DFT results

Compound & System & Functional & Remark & Quadrupole coupling constant C_Q of ¹¹⁵In [MHz] & Quadrupole asymmetry parameter η \\
\hline
low-density amorphous structure of InGaZnO4 at 4.75 grams per cubic centimetre & In atom (bonded to 5 O at 2.09 to 2.22 Å) (the higher in coupling of 2 such), defect-free, quenched sample 2 & r²SCAN & such values missed their lab check, which had only other elements; a learned potential made the glass & 178 & 0.75 \\